DFT results

We ran vdW-DF2 on SiMe3F adsorbed on Ru(0001), with a quarter layer of O in hcp hollows (2×2) (0.99 intact molecules per nm²) and found that its shortest interfacial F-Ru bond, adsorbate F to substrate Ru is 2.41 Å.